Calculated properties

hexagonal Ba5Al6 [P-6m2], neutral Va(Ba) (16-fold site), 33-site supercell by r²SCAN+D4 => density of states N(E) averaged over approximately E_F ± 0.4 eV 0.690 states/eV per atom
HfTi3Ga2 [Pmc21] by r²SCAN+SOC => density of states N(E) averaged over approximately E_F ± 0.4 eV 1.009 states/eV per atom